{"compound": "a shorted capacitor of wurtzite Zn0.67Mg0.33O (0001) between Ir-ended IrAl(001) electrodes", "system": "8 cation planes thick, ordered alloy with zigzag chains of the rarer cation, CsCl-type IrAl strained to fit the film, abrupt single-domain model", "method": "r2SCAN+rVV10", "remark": "not checked against measurements", "lower principal value of the electrode's lattice-mismatch strain when fitted to the film (positive if stretched) [%]": -6.2, "higher principal misfit strain in the electrode fitted to the film (+ tensile, − compressive) [%]": -2.5}
{"compound": "short-circuited CoSi2(111)/wz-Ga0.67Sc0.33N(0001)/CoSi2(111) heterostructure with each electrode terminated by its Si plane", "system": "8 cation planes thick, ordered alloy with zigzag chains of the rarer cation, fluorite-type CoSi2 strained to fit the film, abrupt single-domain model", "method": "r2SCAN+rVV10", "remark": "not checked against measurements", "lower principal value of the electrode's lattice-mismatch strain when fitted to the film (positive if stretched) [%]": -0.1, "higher principal misfit strain in the electrode fitted to the film (+ tensile, − compressive) [%]": -0.1}